amorphous SiO2 with 4.1 OH/nm², reaction C5H9O2* + H2 → tBuCOOH + H* at a full inhibitor layer of pivalic acid (bound by tBuCOOH + OH* → C5H9O2* + H2O; 2.8 per nm²), 1.45 nm² cell by optB88-vdW//r2SCAN+rVV10 (remark: r2SCAN+rVV10 missed its lab check on layers' densities and losses; one patch of a glass that a learned potential made; the slab has a lower form) => activation barrier (from the adsorbed state) 1.89 eV, transition-state energy (relative to the separated reactants) 1.71 eV, reaction energy (from the separated reactants to the adsorbed products) 0.49 eV, reaction energy (from the separated reactants to the separated products) 1.27 eV, desorption energy of the gaseous product 0.79 eV